Computed values

According to HSE, interstitial H in amorphous In-Mg oxide (In:Mg = 5:1) (mean over 4 sites with 3 In around the site) (remark: a learned potential made the glass; probably too shallow; leaves out levels buried in the valence band) has a filled Kohn-Sham level of H relative to the conduction band minimum (charge -1) of -1.78 eV.